First-principles data

Formula, Space group, System, Functional, Remark, Result
LuAlBr5Cl, P1, -, rVV10, doubtful, harmonic average of the effective mass of holes over crystal directions 1.501 m_e
BaSrICl₃, R3m, -, DFT (PBEsol), doubtful, harmonic average of the effective mass of holes over crystal directions 1.867 m_e
YTlGeBr₆, P312, -, DFT-LDA, -, harmonic average of the effective mass of holes over crystal directions 1.455 m_e; VRH shear modulus G 6.28 GPa; E_VRH 17.27 GPa; elastic stiffness c11 40.00 GPa; elastic stiffness c12 26.34 GPa
Cs₂SnCl₅I, I4mm, -, r2SCAN+D3(BJ), -, harmonic average of the effective mass of holes over crystal directions 1.088 m_e
strontium tin hydride (SrSnH₆), Fm-3m, -, MN15-L, doubtful, harmonic average of the effective mass of holes over crystal directions 1.169 m_e
thallium bismuth selenide (Tl₃BiSe₃), R3m, -, TASK, -, harmonic average of the effective mass of holes over crystal directions 0.431 m_e
yttrium lutetium vanadium oxide (YLuV₂O₈), I-4, -, DFT (PBEsol), -, harmonic average of the effective mass of holes over crystal directions 2.048 m_e; VRH shear modulus G 61.73 GPa; E_VRH 163.9 GPa; elastic stiffness c11 260.9 GPa; elastic stiffness c12 130.2 GPa
Na2LaBiSe4, P2/m, -, r2SCAN+SOC, -, harmonic average of the effective mass of holes over crystal directions 0.496 m_e
cadmium gallate, P-42m, -, TASK, doubtful, harmonic average of the effective mass of holes over crystal directions 1.063 m_e
CsKAsH, P3m1, -, DFT-LDA, doubtful: it relaxed to a cell whose proportions differ from the given one's by over 8%, harmonic average of the effective mass of holes over crystal directions 1.224 m_e
RbAcSeTe, R3m, -, r2SCAN+D3(BJ), -, harmonic average of the effective mass of holes over crystal directions 0.618 m_e
magnesium cadmium zinc selenide (Mg₂CdZnSe₄), P-4m2, -, DFT-LDA, -, harmonic average of the effective mass of holes over crystal directions 0.311 m_e
CsHHfF₆, P1, -, r2SCAN meta-GGA, doubtful, harmonic average of the effective mass of holes over crystal directions 6.606 m_e
barium strontium gold phosphide (BaSrAuP), F-43m, -, DFT (PBEsol), -, harmonic average of the effective mass of holes over crystal directions 0.240 m_e; VRH shear modulus G 25.54 GPa; E_VRH 64.89 GPa; elastic stiffness c11 94.57 GPa; elastic stiffness c12 23.37 GPa
indium gallium aluminum nitride (InGaAlN₃), Pmm2, -, PBEsol+D3(BJ), -, harmonic average of the effective mass of holes over crystal directions 0.832 m_e
Mg₄GeSe₄S, Cm, -, HSE06 hybrid DFT, -, harmonic average of the effective mass of holes over crystal directions 0.201 m_e; highest Γ-point phonon frequency of the simulation cell 249.4 1/cm; mixing energy relative to Mg₄GeS₅ and Mg₄GeSe₅ in the I4 structure 6.233 meV atom⁻¹
barium strontium zirconium oxide (Ba₄Sr₂ZrO₈), I4/mmm, -, SOGGA, doubtful, harmonic average of the effective mass of holes over crystal directions 0.934 m_e
CdSnGeZnS₄, Pm, -, DFT (PBEsol), -, harmonic average of the effective mass of holes over crystal directions 0.718 m_e; VRH shear modulus G 13.52 GPa; E_VRH 35.27 GPa; ν_VRH 0.304; polycrystalline P-wave velocity 3.225 km/s
cesium rubidium selenide (CsRbSe), F-43m, -, PBEsol+D3(BJ), doubtful, harmonic average of the effective mass of holes over crystal directions 2.219 m_e
barium dititanate, Pmmn, -, BEEF-vdW, -, harmonic average of the effective mass of holes over crystal directions 2.165 m_e
CsNbBr6, R-3m, -, SCAN+rVV10, doubtful, harmonic average of the effective mass of holes over crystal directions 2.505 m_e
Na₆OS₂, P-3m1, -, r2SCAN meta-GGA, -, harmonic average of the effective mass of holes over crystal directions 0.946 m_e
AgHg2I5, P1, -, DFT (PBEsol), -, harmonic average of the effective mass of holes over crystal directions 0.640 m_e; VRH shear modulus G 3.67 GPa; E_VRH 8.72 GPa; ν_VRH 0.189; polycrystalline P-wave velocity 1.286 km/s; vt (polycrystal) 0.797 km/s
K₂HgBrCl₃, Cm, -, DFT (PBEsol), doubtful, harmonic average of the effective mass of holes over crystal directions 1.444 m_e
SrLiSF, P4/nmm, -, r2SCAN meta-GGA, doubtful, harmonic average of the effective mass of holes over crystal directions 1.009 m_e
ordered Cs₁.₅Li₁.₅Sb, R-3m, -, r2SCAN+D3(BJ)-ATM, doubtful, harmonic average of the effective mass of holes over crystal directions 1.408 m_e
K₂PBr₅, C2, -, r2SCAN meta-GGA, doubtful, harmonic average of the effective mass of holes over crystal directions 1.681 m_e
HgSb2Se2Cl2, C2/m, -, PBEsol+D3, doubtful, harmonic average of the effective mass of holes over crystal directions 2.224 m_e
calcium zinc arsenide (CaZn₂As₂), P-3m1, "(0001) biaxial strain, ε = -1%", DFT-LDA, -, harmonic average of the effective mass of holes over crystal directions 0.139 m_e
Al₄P₂AsSb, Pmm2, -, PBEsol+D3(BJ)-ATM+SOC, doubtful, harmonic average of the effective mass of holes over crystal directions 0.366 m_e
Sn3MgO4, Amm2, -, LAK, -, harmonic average of the effective mass of holes over crystal directions 0.763 m_e
HgZn3Se4, P3m1, -, TASK, -, harmonic average of the effective mass of holes over crystal directions 0.419 m_e